{"formula": "Pd at the fcc Cu Σ7(111) twist grain boundary", "case": "1 solute atom per 1.16 nm²", "xc": "RPBE", "remark": "the same calculation in r2SCAN missed its lab check", "solute binding energy at the most stable site relative to a substitutional site in bulk Cu, negative if bound [eV]": 0.00}
{"formula": "luzonite Ga3AlAs4", "sg": "P-43m", "case": "Cd dopant on an Al site (Cd(Al)), alloy with an ordered atomic arrangement", "xc": "r2SCAN", "number of unpaired electrons in the 0 charge state": 1, "number of unpaired electrons in the -1 charge state": 0.0, "local magnetic moment on the Cd atom in charge state 0, within its PAW sphere [μB]": 0.03}
{"formula": "incoming O atom adsorbed on Rh(211) with 3.7 CHC per nm² already on the surface", "case": "in-plane cell area 1.07 nm²", "xc": "RPBE//rev-vdW-DF2", "remark": "the same calculation in rev-vdW-DF2 missed its lab check on clean surfaces", "ΔEf [H2O(g)/H2(g) reference] [eV]": 0.84, "E_ads − E_ads(clean surface), positive if weaker [eV]": 0.47}
{"formula": "monolayer PtSe2 on a polar monolayer of CuGaP2Se6", "case": "√3×√3 on 1×1 cells, rotated by 30°, the polar layer strained to fit, as the polar layer's dipole switches from away from PtSe2 to toward it", "xc": "rev-vdW-DF2", "remark": "not checked against measurements; sensitive to the choice of valence shells", "energy difference per unit area (final minus initial) [meV/Å^2]": -1.27}
{"formula": "clean (110) surface of AlSb", "case": "reaction GaCl(g) → GaCl* (adsorption of a growth species), A = 1.61 nm² per surface cell", "xc": "r2SCAN+rVV10", "remark": "not checked against measurements", "adsorbate binding energy Eb (negative if bound) [eV]": -1.71}
{"formula": "α-cristobalite SiO2(101) with 4.9 single silanols per nm²", "case": "reaction O-P(NMe2)2* + H2O → O-P(NMe2)(OH)* + HNMe2 (co-reactant's ligand exchange; following O-H* + P(NMe2)3 → O-P(NMe2)2* + HNMe2; the grafted P is bonded to one O of the surface), 1.63 nm² cell", "xc": "r2SCAN+rVV10", "position of the slab's highest filled level on the vacuum scale following the reaction and release of any volatile product [eV]": -6.18, "post-reaction slab LUMO (vs. vacuum, any volatile product removed) [eV]": -1.04, "change in slab dipole per cell along the outward normal from before to after the step, once any volatile product has left [e Å]": -0.07}
{"formula": "second intermediate in the aqueous cleavage of the Hf-O bond of HfF3-OSi(OH)3 (a cluster model of a silicate of Hf) by HCl", "case": "3 further explicit waters, etchant at 1 mol/L, its parts already together, a path on which the metal first binds the new group; at this point: with the bond whole and a new group other than water on the metal", "xc": "B3LYP-D4/C-PCM", "distance between the central Hf and the leaving O [Å]": 2.280, "interatomic distance between Hf and Cl in the new bond [Å]": 2.527, "angle between the newly formed bond and the leaving-group bond [deg]": 86}
{"formula": "gas-phase abstraction TiCpCl3 + SiCl3 → TiCpCl2 + SiCl4", "xc": "ωB97X-D3(BJ)", "molar reaction entropy ΔrS at T = 298 K and p = 1 bar [J/(mol K)]": -17.9, "ΔZPE of reaction [kJ mol⁻¹]": -0.3}